Simulation summary

When InAl2P3 (space group P3m1) is calculated with PET-MAD-S 1.6 (machine-learned potential), the incompressibility is 74 GPa.
We ran EAM (force field) on 4H-Ag (+1.5% uniaxial strain along [1-100], other dimensions held) and found that its frequency of the lowest Γ-point optical mode (negative values denote imaginary frequencies) is 48.12 cm^-1.